DFT results

InP:Mg (F-43m, N_Mg = 6.1×10²⁰ cm⁻³, 3.12% of In sites), periodic doping, neutral charge state, lattice vectors held at pristine r2SCAN+rVV10 values, SOC off
functional: r2SCAN
remark: not checked against measurements
Fermi level below the valence band edge (undoped host with as many holes in rigid bands): 0.175 eV
density of states at the Fermi level (undoped host with as many holes in rigid bands): 5.3e+21 per eV per cm³

heavily gallium-doped germanium (Fd-3m, 3.12% of sites substituted, 1.4×10²¹ cm⁻³), periodic neutral impurities, r2SCAN lattice of the undoped host, spin-orbit coupling neglected, conduction band minimum taken at the L point
functional: LAK on r2SCAN geometries
remark: not checked against measurements
Fermi level below the valence band edge (undoped host with as many holes in rigid bands): 0.486 eV
density of states at the Fermi level (undoped host with as many holes in rigid bands): 4.9e+21 per eV per cm³

Ge (Fd-3m) with Tl on 0.781% of the Ge sites (3.4×10²⁰ cm⁻³), periodic array of neutral dopants, at the undoped r2SCAN lattice, no spin-orbit coupling, conduction band edge taken at L
functional: r2SCAN
remark: not checked against measurements
Fermi level below the valence band edge (undoped host with as many holes in rigid bands): 0.214 eV
density of states at the Fermi level (undoped host with as many holes in rigid bands): 2.6e+21 per eV per cm³

SiGe:B (F-43m, N_B = 8.7×10²⁰ cm⁻³, 3.7% of Ge sites), ordered alloy, periodic dopants in charge state q = 0, undoped lattice parameters from r2SCAN, w/o SOC
functional: LAK on r2SCAN geometries
remark: not checked against measurements
Fermi level below the valence band edge (undoped host with as many holes in rigid bands): 0.321 eV
density of states at the Fermi level (undoped host with as many holes in rigid bands): 4.4e+21 per eV per cm³

Si3Ge (P-4m2) with B on 2.08% of the Si sites (7.5×10²⁰ cm⁻³), ordered alloy, periodic array of neutral dopants, site beside 4 Si, at the undoped r2SCAN lattice, site symmetry -42m, no spin-orbit coupling
functional: TASK on r2SCAN geometries
remark: not checked against measurements; another form is close in energy, and other methods may prefer it
Fermi level below the valence band edge (undoped host with as many holes in rigid bands): 0.318 eV
density of states at the Fermi level (undoped host with as many holes in rigid bands): 4e+21 per eV per cm³

2H-MoSe2 (P63/mmc) with Ta on 4.17% of the Mo sites (6.7×10²⁰ cm⁻³), bulk layered crystal, periodic array of neutral dopants, at the undoped r2SCAN+rVV10 lattice, no spin-orbit coupling
functional: TASK on r2SCAN+rVV10 geometries
remark: not checked against measurements
Fermi level below the valence band edge (undoped host with as many holes in rigid bands): 0.305 eV
density of states at the Fermi level (undoped host with as many holes in rigid bands): 3.7e+21 per eV per cm³

GaAs:C (F-43m, N_C = 6.9×10²⁰ cm⁻³, 3.12% of As sites), periodic charge-neutral doping, pristine r2SCAN lattice constants, SOC not included
functional: HSE06 on r2SCAN geometries
remark: not checked against measurements
Fermi level below the valence band edge (undoped host with as many holes in jellium): 0.232 eV

SiGe:B (F-43m, N_B = 2.2×10²⁰ cm⁻³, 0.926% of Si sites), ordered alloy, periodic dopants in charge state q = 0, undoped lattice parameters from r2SCAN, w/o SOC
functional: r2SCAN
remark: not checked against measurements
Fermi level below the valence band edge (undoped host with as many holes in rigid bands): 0.137 eV
density of states at the Fermi level (undoped host with as many holes in rigid bands): 2.5e+21 per eV per cm³

InAs:Cd (F-43m, N_Cd = 5.6×10²⁰ cm⁻³, 3.12% of In sites), periodic doping, neutral charge state, lattice vectors held at pristine r2SCAN+rVV10 values, SOC off
functional: r2SCAN
remark: not checked against measurements
Fermi level below the valence band edge (undoped host with as many holes in rigid bands): 0.182 eV
density of states at the Fermi level (undoped host with as many holes in rigid bands): 4.7e+21 per eV per cm³

GaAs (F-43m) with Cd on 3.7% of the Ga sites (8.1×10²⁰ cm⁻³), periodic array of neutral dopants, at the undoped r2SCAN lattice, no spin-orbit coupling
functional: LAK on r2SCAN geometries
remark: not checked against measurements
Fermi level below the valence band edge: 0.236 eV
Fermi level below the conduction band edge: 1.530 eV

WS₂ (2H polytype, P63/mmc) containing 5.7×10²⁰ P atoms per cm³ on 1.56% of its S lattice sites, bulk layered structure, periodically repeated neutral impurities, r2SCAN+rVV10 lattice of the pure host, spin-orbit coupling not included
functional: HSE06 on r2SCAN+rVV10 geometries
remark: not checked against measurements
Fermi level below the valence band edge (undoped host with as many holes in rigid bands): 0.382 eV
density of states at the Fermi level (undoped host with as many holes in rigid bands): 2.5e+21 per eV per cm³

InP:Si (F-43m, N_Si = 3.1×10²⁰ cm⁻³, 1.56% of P sites), periodic doping, neutral charge state, lattice vectors held at pristine r2SCAN+rVV10 values, SOC off
functional: LAK on r2SCAN geometries
remark: not checked against measurements
Fermi level below the valence band edge (undoped host with as many holes in rigid bands): 0.106 eV
density of states at the Fermi level (undoped host with as many holes in rigid bands): 4.4e+21 per eV per cm³

P-4m2 Si₃Ge with 1.9×10²⁰ In atoms/cm³ occupying 1.56% of the Ge positions, ordered alloy, periodic dopants in charge state q = 0, undoped lattice parameters from r2SCAN, w/o SOC
functional: r2SCAN
remark: not checked against measurements; the Fermi level is uncertain
Fermi level below the valence band edge: 0.107 eV
Fermi level below the conduction band edge: 0.603 eV

WS₂ (2H polytype, P63/mmc) containing 5.7×10²⁰ Nb atoms per cm³ on 3.12% of its W lattice sites, bulk layered structure, periodically repeated neutral impurities, r2SCAN+rVV10 lattice of the pure host, spin-orbit coupling not included
functional: LAK on r2SCAN+rVV10 geometries
remark: not checked against measurements
Fermi level below the valence band edge (undoped host with as many holes in jellium): 0.368 eV

2H-WS2 (P63/mmc) with P on 1% of the S sites (3.7×10²⁰ cm⁻³), bulk layered crystal, periodic array of neutral dopants, at the undoped r2SCAN+rVV10 lattice, no spin-orbit coupling
functional: TASK on r2SCAN+rVV10 geometries
remark: not checked against measurements
Fermi level below the valence band edge: 0.253 eV
Fermi level below the conduction band edge: 1.581 eV

heavily boron-doped germanium (Fd-3m, 3.12% of sites substituted, 1.4×10²¹ cm⁻³), periodic neutral impurities, r2SCAN lattice of the undoped host, spin-orbit coupling neglected, conduction band minimum taken at the L point
functional: r2SCAN
remark: not checked against measurements
Fermi level below the valence band edge (undoped host with as many holes in jellium): 0.492 eV